The (012) surface of ScNiCu2 in Pmmn (no spin) was studied in r2SCAN, where its workfunction equals 4.0 eV.
Within r2SCAN, the (111) surface of Zr5Ge2 in C2/c is found to have a workfunction of 3.1 eV.
The (011) surface of orthorhombic Ba₆Ag₅ in Immm, #71 was studied in r2SCAN, where its workfunction equals 2.4 eV.
The (001) surface of tetragonal TaMo₄Si in P4₂/mmc, #131 was studied in r2SCAN, where its workfunction equals 4.2 eV.
The (001) surface of tetragonal MgFeIr in P4/nmm, #129 was studied in r2SCAN, where its workfunction equals 3.1 eV.
The (201̄) surface of monoclinic LiTa₄Os₅ in C2/m, #12 was studied in r2SCAN, where its workfunction equals 4.0 eV.
The (102) surface of tetragonal Ta₂Ru₄SnGe in I4₁/amd, #141 was studied in r2SCAN, where its workfunction equals 4.4 eV.
The (001) surface of tetragonal Gd₅IrTe₄ in I4/m, #87 was studied in r2SCAN+rVV10, where its workfunction equals 3.1 eV.